First-principles data

We ran r2SCAN+rVV10, with faces that a learned potential relaxed and DFT didn't on Ba3SiO [C2/c] and found that its energy of formation of a 5 nm nanocrystal based on surface slabs optimised with an ML potential instead of DFT is -1.157 eV per atom.
Measurements on Si (Fd-3m) find a cohesive energy of 4.63 eV per atom (experimental). Measurements on Si (diamond, Fd-3m) find a density of 2.3296 g/cm³ (298 K, X-ray density). When hexagonal diamond Si is calculated with r²SCAN, the ρ is 2.32 g cm⁻³, the energy relative to competing phases is 13 meV atom⁻¹ and the E_coh is 4.66 eV per atom.
We ran r²SCAN on NaSrGaTeO6 [I-4] and found that its r2SCAN high-frequency relative permittivity is 3.92.
When ZnTi2O4 [R3m] is calculated with r²SCAN, the site magnetic moment (max.) is 0.63 μB, the J_s is 0.00 T, the Fermi-level spin polarization magnitude is 0.00 % and the energy by which FM order is favored over the best competing order is -9 meV per magnetic atom.
When PtIn [C2/m] is calculated with r²SCAN, the G-modulus is 49 GPa and the Young's modulus is 131 GPa.
When In8Se7S5 [Imm2] is calculated with r2SCAN+rVV10, the ρ is 5.16 g cm⁻³, the energy relative to competing phases is 19 meV atom⁻¹ and the E_coh is 3.47 eV per atom.
When Cs7Zn12InSe16 [Cm] is calculated with HSE06, the ρ is 4.90 g cm⁻³.
When RbAl6Si2F27 [P63/mmc] is calculated with HSE06, the calculated energy band gap is 9.37 eV.
When WAs2 [C2/m] is calculated with PBEsol, the G-modulus is 95 GPa and the Young's modulus is 239 GPa.
We ran r²SCAN on Y3GaN2 [P63/mmc] and found that its enthalpy of formation is -1.44 eV per atom.
When Ba4InN2 [C2/m] is calculated with r2SCAN+rVV10, the G-modulus is 6 GPa and the Young's modulus is 16 GPa.
When Rb2CoSe2 [Ibam] is calculated with r2SCAN+rVV10, the bulk elastic modulus is 25 GPa.